Computed values

Within r2SCAN, Fe<sub>6</sub>Si<sub>2</sub>B(20-21) in P-62m is found to have a surface energy of 2.26 J/m².

The (11-21) surface of Hf6FeGa2 in P-62m was studied in r2SCAN, where its surface energy equals 1.93 J/m².

Ag<sub>3</sub>Au<sub>3</sub>In(10-10) in P6<sub>3</sub>/m was studied in r2SCAN, where its surface energy equals 0.89 J/m².

Within r2SCAN, cubic Li<sub>2</sub>S(331) is found to have a surface energy of 0.53 J/m².

Within r2SCAN, MnAl<sub>5</sub>(010) in C2/m is found to have a surface energy of 1.08 J/m².

Within r2SCAN, the (001) surface of MgMn2S4 in I41/amd is found to have a surface energy of 0.43 J/m².

Fe<sub>4</sub>CoAl(101) in P4/mmm was studied in r2SCAN, where its surface energy equals 2.32 J/m².

Mn<sub>6</sub>Fe<sub>7</sub>(205) in C2/m was studied in r2SCAN, where its surface energy equals 2.08 J/m².

Within r2SCAN+D4, C<sub>6</sub>O<sub>3</sub>N<sub>6</sub>(11-22) in P6<sub>3</sub>/m is found to have a surface energy of 0.09 J/m².

LiAgF<sub>4</sub>(101) in C2/c was studied in r2SCAN, where its surface energy equals 0.38 J/m².

Within r2SCAN+rVV10, NaBaBS<sub>3</sub>(110) in P2<sub>1</sub>/c is found to have a surface energy of 0.52 J/m².

ScPt<sub>7</sub>Si<sub>2</sub>(116) in I4/mmm was studied in r2SCAN, where its surface energy equals 1.74 J/m².

Within r2SCAN+rVV10, RbMgI<sub>3</sub>(11-21) in P6<sub>3</sub>/mmc is found to have a surface energy of 0.21 J/m².

Within r2SCAN+rVV10, the (100) surface of TeBrCl in P21/c is found to have a surface energy of 0.15 J/m².

Within r2SCAN, the (111) surface of Sm3Au3Bi4 in I-43d (remark: may be polar) is found to have a surface energy of 0.86 J/m².

Within r2SCAN, Ca<sub>3</sub>SbN(100) in Pm-3m (remark: may be polar) is found to have a surface energy of 1.04 J/m².